Simulation summary

Task: estimate the HSE06 on r²SCAN geometries result for an O atom (bonded to 2 In and 1 Ga; to 2 In, 1 Ga and 1 Zn without the defect; 3.18 Å from the defect) at an O vacancy holding two H (charge 0; as two H on metals; the missing O was bonded to 1 In and 3 Zn; nearest metals Zn at 1.8 Å, In at 1.9 Å, Zn at 2.0 Å, Zn at 3.2 Å and Zn at 3.2 Å) in underdense amorphous InGaZnO4 of density 4.75 g/cm³ (remark: such values missed their lab check; a learned potential made the glass; includes a lasting rearrangement of the glass).
Answer: NQCC C_Q for ¹⁷O 5.19 MHz